{"formula": "a-InZnO (In:Zn = 2:1)", "case": "In atom (bonded to 5 O; 3.12 Å from the defect) at interstitial H (charge +1; as a hydroxyl; nearest metals Zn at 2.4 Å, Zn at 2.5 Å, Zn at 2.5 Å, In at 2.8 Å and Zn at 2.9 Å)", "xc": "LAK on r2SCAN geometries", "remark": "such values missed their lab check, which had only other elements; a learned potential made the glass", "quadrupole coupling C_Q of ¹¹⁵In [MHz]": 190}
{"formula": "amorphous In-Ga-Zn oxide (In:Ga:Zn = 2:1:1)", "case": "In atom (bonded to 6 O; 3.43 Å from the defect) at an O vacancy holding one H (charge +1; as H on metal; the missing O was bonded to 1 In and 2 Ga; nearest metals Ga at 1.7 Å, Ga at 2.2 Å, In at 2.3 Å, In at 3.0 Å and Zn at 3.4 Å)", "xc": "DFT-r2SCAN", "remark": "such values missed their lab check, which had only other elements; a learned potential made the glass", "quadrupole coupling C_Q of ¹¹⁵In [MHz]": -176, "field-gradient asymmetry η": 0.47}
{"formula": "amorphous In-Ga oxide (In:Ga = 2:1)", "case": "In atom (bonded to 6 O at 2.05 to 2.52 Å), defect-free, quenched sample 8", "xc": "HSE06 on r2SCAN geometries", "remark": "such values missed their lab check, which had only other elements; a learned potential made the glass", "quadrupole coupling C_Q of ¹¹⁵In [MHz]": 356}
{"formula": "amorphous In-Ga oxide (In:Ga = 1:5)", "case": "In atom (bonded to 5 O; 2.62 Å from the defect) at an O vacancy (charge +2; the missing O was bonded to 1 In and 2 Ga; nearest metals Ga at 2.4 Å, Ga at 2.6 Å, In at 2.6 Å, In at 3.0 Å and Ga at 3.1 Å)", "xc": "DFT-r2SCAN", "remark": "such values missed their lab check, which had only other elements; a learned potential made the glass; includes a lasting rearrangement of the glass", "quadrupole coupling C_Q of ¹¹⁵In [MHz]": 421, "field-gradient asymmetry η": 0.45}
{"formula": "amorphous In-Ga-Zn oxide (In:Ga:Zn = 3:1:1)", "case": "In atom (bonded to 5 O; to 6 O without the defect; 2.91 Å from the defect) at interstitial H (charge -1; as a hydroxyl; nearest metals Zn at 2.5 Å, Ga at 2.7 Å, In at 2.7 Å, Zn at 2.7 Å and In at 2.9 Å)", "xc": "LAK on r2SCAN geometries", "remark": "such values missed their lab check, which had only other elements; a learned potential made the glass; it may ionize in a larger cell; metals trap two of the electrons, and in HSE06 such forms are almost never as stable as charge +1", "quadrupole coupling C_Q of ¹¹⁵In [MHz]": -170}
{"formula": "a-InZnO (In:Zn = 1:2)", "case": "In atom (bonded to 6 O; 2.25 Å from the defect) at an O vacancy with two H 4.1 and 4.2 Å away (charge 0; as two H on metals; the missing O was bonded to 4 In; the metals nearest to the vacant site are In at 2.3 Å, In at 2.6 Å, In at 2.6 Å, In at 2.8 Å and Zn at 3.0 Å)", "xc": "LAK on r2SCAN geometries", "remark": "such values missed their lab check, which had only other elements; a learned potential made the glass", "quadrupole coupling C_Q of ¹¹⁵In [MHz]": -130}
{"formula": "a-InZnO (In:Zn = 1:5)", "case": "In atom (bonded to 6 O; 3.87 Å from the defect) at interstitial H (charge -1; as H on metal; nearest metals Zn at 1.6 Å, Zn at 1.8 Å, Zn at 2.2 Å, Zn at 3.3 Å and Zn at 3.3 Å)", "xc": "LAK on r2SCAN geometries", "remark": "such values missed their lab check, which had only other elements; a learned potential made the glass; usually not the lowest form at this charge; includes a lasting rearrangement of the glass", "quadrupole coupling C_Q of ¹¹⁵In [MHz]": 104}
{"formula": "In-Ga-Zn oxide (amorphous, 3:2:1 metal atomic ratio)", "case": "In atom (bonded to 5 O; 3.62 Å from the defect) at an O vacancy with one H 2.9 Å away (charge -1; as H on metal; the missing O was bonded to 1 In, 1 Ga and 2 Zn; the metals nearest to the vacant site are Ga at 1.7 Å, In at 1.9 Å, Zn at 2.2 Å, Zn at 2.3 Å and In at 3.6 Å)", "xc": "DFT-r2SCAN", "remark": "such values missed their lab check, which had only other elements; a learned potential made the glass; it may ionize in a larger cell; metals trap two of the electrons, and in HSE06 such forms are almost never as stable as charge +1", "quadrupole coupling C_Q of ¹¹⁵In [MHz]": -197, "field-gradient asymmetry η": 0.85}
{"formula": "a-InGaO (In:Ga = 1:1)", "case": "In atom (bonded to 7 O; to 6 O without the defect; 3.60 Å from the defect) at interstitial H (charge -1; as a hydroxyl; nearest metals In at 2.4 Å, Ga at 2.6 Å, In at 2.8 Å, Ga at 3.1 Å and Ga at 3.3 Å)", "xc": "LAK on r2SCAN geometries", "remark": "such values missed their lab check, which had only other elements; a learned potential made the glass; metals trap two of the electrons, and in HSE06 such forms are almost never as stable as charge +1", "quadrupole coupling C_Q of ¹¹⁵In [MHz]": 195}
{"formula": "In-Ga-Zn oxide (amorphous, 5:1:3 metal atomic ratio)", "case": "In atom (bonded to 5 O; to 6 O without the defect; 3.87 Å from the defect) at an O vacancy (charge +2; the missing O was bonded to 2 In and 2 Zn; nearest metals In at 2.1 Å, Zn at 2.4 Å, In at 2.5 Å, Zn at 2.7 Å and Zn at 2.9 Å)", "xc": "LAK on r2SCAN geometries", "remark": "such values missed their lab check, which had only other elements; a learned potential made the glass; includes a lasting rearrangement of the glass", "quadrupole coupling C_Q of ¹¹⁵In [MHz]": 192}
{"formula": "In-Ga-Zn oxide (amorphous, 10:1:1 metal atomic ratio)", "case": "In atom (bonded to 6 O at 2.11 to 2.26 Å), defect-free, quenched sample 5", "xc": "DFT-r2SCAN", "remark": "such values missed their lab check, which had only other elements; a learned potential made the glass", "quadrupole coupling C_Q of ¹¹⁵In [MHz]": -153, "field-gradient asymmetry η": 0.82}
{"formula": "a-InZnO (In:Zn = 5:1)", "case": "In atom (bonded to 6 O at 2.13 to 2.43 Å), defect-free, quenched sample 7", "xc": "DFT-r2SCAN", "remark": "such values missed their lab check, which had only other elements; a learned potential made the glass", "quadrupole coupling C_Q of ¹¹⁵In [MHz]": 178, "field-gradient asymmetry η": 0.73}